DFT results

1. O vacancy with 2 La in place of 2 Hf beside it near the interface of orthorhombic HfO2(100) on amorphous SiO2, within orthorhombic-phase HfO2 at a distance of 0.7 Å from interface 1: HISS (remark: one site in one model; a metastable level in HSE06; includes a wider rearrangement of the stack; the same calculation in HSE06 missed its lab check) ε(0/-1) − E_VBM (orthorhombic HfO2) 6.70 eV, ε(-1/-2) − E_VBM (orthorhombic HfO2) 5.75 eV